Simulation summary

Formula, Case, Functional, Remark, Result
alpha-AlF3 (01-12) slab with one surplus AlF3 formula unit on the surface, "reaction AlI* + 2 F* → AlF2I(g) at the added Al atom (originally bonded to 5 F), 1.92 nm² surface cell", rev-vdW-DF2//r2SCAN+rVV10, not checked against measurements, etch product desorption energy 2.70 eV
dissociation of adsorbed CHNH into adsorbed HCN and H on the Co/Si-terminated CoSi2(110) surface, -, harmonic transition-state theory on RPBE//rev-vdW-DF2, -, "log₁₀ of the forward rate constant kf (s⁻¹) at 200 °C 0.1; log₁₀ of the forward rate constant kf (s⁻¹) at 300 °C 2.4; log₁₀ of the forward rate constant kf (s⁻¹) at 400 °C 4.1; log10 of the site-normalized backward rate constant in s⁻¹ at unit coverages, 300 °C 7.7"
m-HfO2, "substitutional C on the O site (C(O)), charge -2, on the O site with 4 Hf at 2.14 to 2.25 Å, atom: Hf with 6 O at 2.08 to 2.31 Å and 1 C at 2.10 Å, 2.1 Å from the defect", r2SCAN, -, ground-state q_Bader(Hf) 2.49 e; change in Hf Bader charge relative to the perfect crystal -0.16 e
"a-InGaZnO4 (low density, 5.53 g/cc)", "In atom (with a share of the trapped electrons; neighbours O at 2.07, 2.22, 2.32, 2.58 and 2.60 Å; nearest metal Ga at 2.69 Å; 1.82 Å from the defect) at an O vacancy (charge 0; the missing O was bonded to 2 In and 1 Ga; nearest metals Ga at 1.2 Å, In at 1.8 Å, In at 2.6 Å, Ga at 3.3 Å and Zn at 3.6 Å)", HSE06 ΔSCF on r2SCAN geometries, not checked against measurements; a learned potential made the glass, In 3d core-level binding energy shift relative to the In average in the defect-free film -0.54 eV
"(2×1) Si(100) with H on every dimer atom, one each", "etch step (*Si)2(*SiH)SiH + CF2(g) → (*Si)(*SiH)SiH-CF2-*Si (CF2 inserting into the Si-Si back bond), 1.18 nm² surface cell", transition-state theory on r2SCAN+rVV10, this method missed its lab check on barriers, "log10 r (r in s⁻¹ per free site) from the gas phase at 1 Torr, 25 °C 0.2; log10 r (r in s⁻¹ per free site) from the gas phase at 1 Torr, 250 °C 0.6; log10 r (r in s⁻¹ per free site) from the gas phase at 1 Torr, 600 °C 0.9; log10(k/s⁻¹) from the adsorbed state at 25 °C 7.6; log10(k/s⁻¹) from the adsorbed state at 250 °C 8.8"
amorphous SiO2 surface with an OH density of 4.1 nm⁻², "reaction O-H* + MoO2Br2 → O-MoO2Br* + HBr at a full inhibitor layer of acetic acid (bound by AcOH + OH* → C2H3O2* + H2O; 3.4 per nm²), 1.45 nm² supercell", HSE06-D3(BJ)//r2SCAN+rVV10, not checked against measurements; one patch of a glass that a learned potential made; the slab has a lower form, "ETS − E(separated reactants) 0.71 eV; reaction barrier from the adsorbed state 1.64 eV; ΔETS, inhibited minus uninhibited surface, each at its best site 0.77 eV; reaction energy with the products still adsorbed, referenced to the separated reactants -0.32 eV; reaction energy from the separated reactants to the separated products 0.07 eV"
BHCl2(a) → BHCl(a) + Cl(a) on the Mo(321) facet, -, r2SCAN+rVV10//rev-vdW-DF2, the same calculation in rev-vdW-DF2 missed its lab check, activation energy from the adsorbed reactant 0.08 eV; apparent activation energy relative to the gas-phase reactant -2.71 eV
amorphous In-Ga-Zn oxide (In:Ga:Zn = 4:1:1), "O atom (bonded to 1 In, 1 Ga and 1 Zn; to 2 In, 1 Ga and 1 Zn without the defect; 3.11 Å from the defect) at an O vacancy holding one H (charge +1; as H on metal; the missing O was bonded to 2 In, 1 Ga and 1 Zn; nearest metals In at 2.1 Å, Ga at 2.1 Å, In at 2.2 Å, Zn at 2.4 Å and Zn at 3.4 Å)", r2SCAN, "not checked against measurements; a learned potential made the glass; without the cell's charged background, about 0.2 eV higher per unit of positive charge; with the core hole its sign may differ", initial-state O 1s core-level shift (CLS) from the mean O binding energy in the defect-free film -0.10 eV; initial-state O 1s core-level binding energy shift relative to the same atom in the defect-free structure 0.11 eV